First-principles data

Within PBEsol, a neutral V_O center in cubic TaCaO3 [Pm-3m] (40-atom supercell, referenced to the pure elements) (remark: doubtful) is found to have a formation energy of 4.48 eV.

A neutral V_C center (next to 3 Si and 1 Ti) in trigonal TiSiC2 [P3m1] (-1.5% biaxial strain in the (0001) plane of the ordered structure, 32-atom supercell, referenced to the pure elements) was studied in LDA (remark: doubtful: it includes the strain energy of another functional's geometry), where its formation energy equals 1.91 eV.

A neutral Si_Sn center (next to 4 Sn) in tetragonal ordered Sn0.75Si0.25 [P-4m2] (supercell of 32 atoms, under tin-rich conditions) was studied in PET-OMAD-S (machine-learned potential), where its formation energy equals -0.11 eV.

A neutral O interstitial in NbP [P-6m2] (36-atom cell, Nb-rich) was studied in MACE-MPA-0 (machine-learned potential), where its formation energy equals -0.25 eV.

Within PBEsol, a neutral V_Al center in trigonal ordered Al0.25Ga0.75N [P3m1] (32-atom supercell, referenced to the pure elements) is found to have a formation energy of 9.10 eV.

A neutral V_Se center in rhombohedral PbMgSeTe [R3m] (28-atom supercell, referenced to the pure elements) was studied in TPSS (remark: doubtful: it includes the strain energy of another functional's geometry), where its formation energy equals 2.87 eV.

A neutral V_Se center (site 3 of 4) in hexagonal Mo3TaSe8 [P-6m2] (36-atom supercell, referenced to the pure elements) was studied in PET-OMat-S (machine-learned potential) (remark: doubtful: it includes the strain energy of another functional's geometry), where its formation energy equals 2.81 eV.

Within r2SCAN+rVV10, a neutral O_i center in trigonal CrMo3N4 [P-3m1] (32-atom supercell, referenced to the pure elements) (remark: doubtful: it includes the strain energy of another functional's geometry) is found to have a formation energy of 1.42 eV.

Within PBEsol, a neutral Se_Pd center in monoclinic PdPtTe2Se2 [Pm] (24-atom supercell, referenced to the pure elements) is found to have a formation energy of 1.18 eV.

A neutral V_Si center (next to 1 Ge and 3 Sn) in trigonal ordered Si0.5Ge0.375Sn0.125 [P3m1] (32-atom supercell, referenced to the pure elements) was studied in PBE, where its formation energy equals 0.88 eV.

Within PBE+D3(BJ), a neutral V_In center (next to 1 In and 3 Se) in trigonal GaIn3Se3S [P3m1] (32-atom supercell, referenced to the pure elements) is found to have a formation energy of 2.73 eV.

Within SevenNet-0 (machine-learned potential), a neutral B_i center in rutile RhO2 (supercell of 24 atoms, under oxygen-rich conditions) is found to have a formation energy of -3.68 eV.

A neutral Sn_Se center (site 1 of 2) in monoclinic Sn2Pb3S3Se2 [Cm] (30-atom supercell, referenced to the pure elements) was studied in PBEsol, where its formation energy equals 2.28 eV.

A neutral V_F center in tetragonal RbCsFCl [P4mm] (32-atom supercell, referenced to the pure elements) was studied in PBE, where its formation energy equals 5.58 eV.

A neutral V_Se center (next to 2 Mo and 1 W) in monoclinic Mo3WS5Se3 [Pm] (24-atom supercell, referenced to the pure elements) was studied in r2SCAN+rVV10 (remark: doubtful: it includes the strain energy of another functional's geometry), where its formation energy equals 2.83 eV.

A neutral Sb_Te center (site 2 of 4) in monoclinic BiSb3Se2Te4 [Cm] (30-atom supercell, referenced to the pure elements) was studied in PET-MAD-S 1.6+D3(BJ) (machine-learned potential), where its formation energy equals 0.89 eV.

A neutral Zr vacancy in HfZrC2 [R-3m] (28-atom cell, from the pure elements) was studied in MACE-MPA-0 (machine-learned potential), where its formation energy equals 7.79 eV.

Within MACE-MPA-0 (machine-learned potential), a neutral V_Ge center in a sheet of GeH (supercell of 36 atoms, under germanium-rich conditions) is found to have a formation energy of 1.04 eV.

A neutral Pd vacancy in Pd2Si [I4/mmm] (under +1.5% of biaxial strain in the (001) plane, 24-atom cell, Si-rich) was studied in PBEsol, where its formation energy equals 1.12 eV.

Within SCAN, a neutral Ti_Ba center in tetragonal TiBaO3 (40-atom supercell, referenced to the pure elements) (remark: doubtful: it includes the strain energy of another functional's geometry) is found to have a formation energy of 2.58 eV.

A neutral Cu interstitial in Zn2SSe [P3m1] (under +1% of biaxial strain in the (0001) plane, 36-atom cell, from the pure elements) was studied in PET-OMat-S (machine-learned potential), where its formation energy equals 1.79 eV.

A neutral Se_i center in monoclinic Zn2Cd2S3Se [Pm] (32-atom supercell, referenced to the pure elements) was studied in LDA (remark: doubtful: it includes the strain energy of another functional's geometry), where its formation energy equals 1.43 eV.

Within r2SCAN, a neutral V_O center (site 4 of 4) in tetragonal Nb2HfBa3O9 [P4/mmm] (30-atom supercell, referenced to the pure elements) is found to have a formation energy of 7.11 eV.

A neutral Si_Sn center (4-fold site) in tetragonal Sn2GeSiO8 [I-4] (24-atom supercell, referenced to the pure elements) was studied in SCAN (remark: doubtful: it includes the strain energy of another functional's geometry), where its formation energy equals -0.78 eV.

A neutral V_Cl center in cubic ordered AgBr0.75Cl0.25 [Pm-3m] (32-atom supercell, referenced to the pure elements) was studied in PBE, where its formation energy equals 2.50 eV.

Within WC, a neutral V_Si center in stishovite (SiO2) (supercell of 24 atoms, under silicon-rich conditions) (remark: doubtful: it includes the strain energy of another functional's geometry) is found to have a formation energy of 13.80 eV.

A neutral V_Mo center (site 2 of 2) in trigonal MoW2N3 [P3m1] (48-atom supercell, referenced to the pure elements) was studied in PET-OMat-S (machine-learned potential), where its formation energy equals 1.74 eV.

A neutral V_W center in hexagonal WN [P63mc] (supercell of 36 atoms, under tungsten-rich conditions) was studied in r2SCAN (remark: doubtful: it includes the strain energy of another functional's geometry), where its formation energy equals 1.80 eV.

Within PET-OMat-S+D3(BJ) (machine-learned potential), a neutral V_Ga center (site 2 of 2) in tetragonal AlGa3In4N8 [P-4] (32-atom supercell, referenced to the pure elements) is found to have a formation energy of 6.91 eV.

Within PBEsol, a neutral Zn vacancy in Mg3Zn2O5 [R-3m] (40-atom cell, from the pure elements) is found to have a formation energy of 4.87 eV.

A neutral V_Ga center in monoclinic Al2GaInN4 [Pm] (32-atom supercell, referenced to the pure elements) was studied in MACE-MPA-0 (machine-learned potential), where its formation energy equals 6.53 eV.

Within optB86b-vdW, a neutral Sb_Te center (site 9 of 9) in triclinic BiSb5Te9 [P1] (30-atom supercell, referenced to the pure elements) (remark: doubtful: it includes the strain energy of another functional's geometry) is found to have a formation energy of 0.78 eV.